Simulation summary

[DFT (r2SCAN)] Y12Cu6Al in Im-3: volume per atom = 25.2 Å³/atom
[r2SCAN+rVV10 shifted to the HSE06 gap] MgGa₂Te₄ in I422, tetragonal: static refractive index n(0) = 3.60, ε∞ = 12.9, index of refraction at 589 nm = 4.28, zero-frequency electronic birefringence Δn(0) = 0.363, birefringence value (Δn) at λ = 589 nm = 1.258, photon energy at which the direct absorption coefficient reaches 1 μm⁻¹ = 0.63 eV
[DFT (r2SCAN)] Ba₃Pd₂Ga₉ in Immm, orthorhombic: Ba 5d partial density of states at the Fermi level per eV per Ba atom = 0.48, Pd 4d partial density of states at the Fermi level per eV per Pd atom = 0.22, Ga 4s partial density of states at the Fermi level per eV per Ga atom = 0.034, Ga 4p partial density of states at the Fermi level per eV per Ga atom = 0.31
[r2SCAN+U] SrMn(SeO₃)₂ in P2₁/c, monoclinic: elastic constant C44 = 19.9 GPa, elastic constant C55 = 15.0 GPa, elastic constant C66 = 21.6 GPa, elastic constant C15 = -2.6 GPa, elastic constant C25 = 1.1 GPa, elastic constant C35 = -11.1 GPa
[DFT (r2SCAN)] SrEuTl2 in P4/mmm: real part of the dielectric function at 633 nm = -8.0, imaginary part of the relative permittivity at 633 nm = 14
[r2SCAN+U] NiSc2NpO8 in C2/m: magnitude of the Ni spin magnetic moment with spin-orbit coupling = 1.03 μ_B, total spin moment M_spin with spin–orbit coupling (SOC) = 1.00 μB per formula unit
[DFT (r2SCAN)] Sc₄PdSnO in Cmcm, orthorhombic: heat of formation = -1.38 eV atom⁻¹
[hybrid DFT (HSE06)] RbNa₂CrF₈ in P1̄, triclinic: theoretical direct gap Eg^dir = 3.35 eV
[DFT (r2SCAN)] Mn₃Pd₁₂Bi in P4/mmm, tetragonal: net magnetization = 0.70 T, P(EF) = -41 %
[DFT (r2SCAN)] Ni₆SnSb in P4/mmm, tetragonal: interband ε2 at 0.5 eV = 20, interband ε2 at 0.75 eV = 35, interband ε2 at 1 eV = 68, interband ε2 at 1.25 eV = 59, interband ε2 at 1.5 eV = 44, interband ε2 at 2 eV = 18
[r2SCAN+rVV10] Ce₂Sb in I4/mmm, tetragonal, 121Sb nuclear gamma resonance (NGR) spectrum: isomer shift at Sb nuclei (InSb standard) = 1.50 mm/s, quadrupolar coupling constant at the Sb nucleus = -0.88 mm/s, electric field gradient (EFG) Vzz at antimony nuclei = 2.00 ×10²¹ V/m², quadrupole asymmetry parameter for antimony = 0.00
[r2SCAN+rVV10] SrSn3Se4 in Pm: electron density-of-states effective mass = 0.44 m_0, CB effective density of states at 300 K = 7.4e+18 cm⁻³, energy separation to the next conduction band = 0.27 eV, effective mass (holes) = 0.27 m_0, density-of-states mass md* for holes = 0.40 m_0, hole effective density of states (Nv) at 300 K = 6.2e+18 cm⁻³
[r2SCAN+U shifted to the HSE06 gap] Ca₂VWO₆ in C2/m, monoclinic: theoretical absorption onset relative to the band gap = 0.28 eV, photon energy at which the direct absorption coefficient reaches 10 μm⁻¹ = 1.54 eV, absorption coefficient at 589 nm from direct transitions = 70 per μm, maximum theoretical PV efficiency for a 0.5-micrometer-thick absorber (direct absorption only) = 22.0 %
[r2SCAN+rVV10] Bi₂ZnS₄ in Fd3̄m, cubic: electron band mass = 0.17 m_0
[r2SCAN+rVV10] RbFeZrSe₃ in P2₁/m, monoclinic: Rb 4p orbital occupancy per atom = 6.0, normalized first moment of the occupied Rb 4p projected density of states about the VBM = -11.71 eV, Fe 3d orbital occupancy per atom = 6.6, normalized first moment of the occupied Fe 3d projected density of states about the VBM = -2.59 eV, Zr 4d orbital occupancy per atom = 2.8, Se 4p orbital occupancy per atom = 4.8
[r2SCAN+rVV10] La3GaN in Pm-3m: elastic constant C11 = 148 GPa, elastic constant C12 = 34.5 GPa, elastic constant C44 = 39.6 GPa